DFT results

Q: What does r2SCAN with half a core hole give for an O atom (neighbours In at 2.05 Å (which has 6 O), In at 2.12 Å (5 O), In at 2.13 Å (6 O)) in InGaZnO$_4$ in the amorphous state (no defects, quench #6, broadening = 1 eV, energy calibrated to expt. ZnO peak) (remark: such values missed their lab check; a learned potential made the glass)?
A: The O K-edge absorption threshold (taken at a cross-section of 0.25 Mb) is 531.16 eV, the intensity-weighted mean energy of the O K-edge absorption (528–548 eV) is 538.37 eV, the photon energy of the 1st of 3 absorption maxima at the oxygen K edge is 532.7 eV, the energy of the 2nd of 3 peaks in the O K-edge XANES is 538.4 eV and the oxygen K-edge NEXAFS peak position (3rd peak out of 3) is 546.5 eV.